When SrHf2O5 (Cmmm, No. 65) is calculated with DFT-r2SCAN, the mass per unit volume is 7.93 g/cm³, the energy relative to the most stable decomposition products is 106 meV per atom and the cohesive energy is 7.19 eV atom⁻¹.
We ran DD-r2SCANH with spin-orbit coupling on La4SbO4I (Cmmm, No. 65) and found that its lowest direct band-to-band transition energy minus band gap in DD-r2SCANH is 0.05 eV.
When ZnNi4O8 (R-3m, No. 166) is calculated with r2SCAN+U, the heat of formation is -0.95 eV atom⁻¹.
We ran r2SCAN+rVV10 on Bi2Po2Te (R-3m) and found that its shear elastic modulus is 19 GPa and its Young's modulus of elasticity is 48 GPa.
When Nd6Fe2Ga (Immm, No. 71) is calculated with DFT-r2SCAN (remark: 4f moments left out), the largest atomic magnetic moment is 2.56 μB, the μ0M is 0.00 T, the Fermi-level spin polarization magnitude is 0.00 % and the FM stabilisation energy against the most favourable competing order is -28 meV per magnetic atom.
When Ba2Sm2ZnMn2TiO11 (P1) is calculated with r2SCANh (remark: 4f moments left out), the largest atomic magnetic moment is 3.22 μB, the μ0M is 0.19 T and the FM stabilisation energy against the most favourable competing order is -53 meV per magnetic atom.
When BaWC2 (P2_1/c, No. 14) is calculated with r2SCAN+rVV10, the heat of formation is -0.10 eV atom⁻¹.
We ran DFT-r2SCAN on InSi3N5 (P21) and found that its mass per unit volume is 4.29 g/cm³, its energy relative to the most stable decomposition products is 97 meV per atom and its cohesive energy is 5.41 eV atom⁻¹.
We ran DFT-r2SCAN on the (01-12) face of TiV2N3 (P-3m1, No. 164) and found that its γ_surf is 1.39 J/m^2.
We ran r2SCAN+rVV10 on Cu2Hg2O5 (P1) and found that its mass per unit volume is 9.28 g/cm³, its energy relative to the most stable decomposition products is 34 meV per atom and its cohesive energy is 3.21 eV atom⁻¹.
We ran DFT-r2SCAN on ScAl3N4 (Cm, No. 8) and found that its B0 is 187 GPa.
When CdCr3S4 (Pmn2_1, No. 31) is calculated with DFT-r2SCAN, the B0 is 47 GPa.